Calculated properties

Compound & System & Functional & Remark & A_iso(¹⁷O) [MHz] & ¹⁷O hyperfine principal value (smallest in magnitude) [MHz] & Intermediate-magnitude principal value of the ¹⁷O hyperfine tensor [MHz] & Principal ¹⁷O hyperfine coupling constant of largest magnitude [MHz] \\
\hline
low-density a-InGaZnO4 (ρ = 5.24 g/cm³) & O atom (neighbours Ga at 1.83 Å (which has 4 O), In at 2.18 Å (5 O), In at 2.19 Å (5 O); 2.42 Å from the defect) at interstitial H (charge 0; as H on metal; nearest metals In at 2.3 Å, Ga at 3.1 Å, In at 3.1 Å, Zn at 3.2 Å and In at 3.2 Å) & LAK on r2SCAN geometries & a learned potential made the glass; this form is never the stable one in HSE06 & -29.3 & -12.7 & -12.8 & -62.3 \\